DFT results

GGA-PBEsol predicts that CaTl₂I₄ (space group #12) (under 2 GPa) (remark: without LO-TO splitting) has a highest optical phonon frequency at Γ of 197 1/cm.
HLE16 gives Tl₂AlH₅ (space group #123) an effective mass of electrons of 0.32 m_e.